Simulation summary

[GGA-PBEsol] Tl3AsS3 (R3m), +6.75% shear deformation between [0001] and [11-20]: lowest zone-centre optic mode frequency (negative when imaginary) = 24.45 cm^-1
[RPBE] SrRh2 (Fd-3m): lowest zone-centre optic mode frequency (negative when imaginary) = 74.35 cm^-1
[DFT-LDA] NiAs-type SnCu (P63/mmc), +1% uniaxial strain along [0001], other dimensions held: lowest zone-centre optic mode frequency (negative when imaginary) = 123.0 cm^-1
[EDIP (force field)] 2H-carborundum, ε_biax = +1.5% in the (0001) plane, all other strains zero: lowest zone-centre optic mode frequency (negative when imaginary) = 294.9 cm^-1
[PET-MAD-S 1.6 (machine-learned potential)] ordered AlSe0.5S0.5, atomically thin sheet: lowest zone-centre optic mode frequency (negative when imaginary) = 75.55 cm^-1
[rev-vdW-DF2] WMoTe4 (P-6m2), -2.25% biaxial strain in the (0001) plane, other dimensions held: lowest zone-centre optic mode frequency (negative when imaginary) = 26.90 cm^-1
[DFT-LDA] delafossite copper indium oxide: lowest zone-centre optic mode frequency (negative when imaginary) = 119.2 cm^-1
[MACE-MPA-0 (machine-learned potential)] Ce2HfO6 (Immm): lowest zone-centre optic mode frequency (negative when imaginary) = 63.18 cm^-1